Computed values

* (0001) surface of β-Si3N4 bearing 6.0 NH2 and 6.0 NH per nm², one impact of a neutral 25 eV Ar atom, incident along the normal, on a line that passes 1.55 Å from H 0.1 Å above the top and 0.40 Å from H 0.8 Å below the top, slab at 0 K, depths below the host's highest atom, negative above it: r2SCAN molecular dynamics (remark: one trajectory, not a mean) distance from the projectile to its nearest atom (at 37.1 fs) 2.09 Å, distance from the projectile to its nearest atom (at 54.4 fs) 2.16 Å, distance from the projectile to its nearest atom (at 91.4 fs) 2.21 Å, distance from the projectile to its nearest atom (at 119.8 fs) 2.20 Å, distance from the projectile to its nearest atom (at 160.8 fs) 2.41 Å, distance from the projectile to its nearest atom (at 186.6 fs) 3.11 Å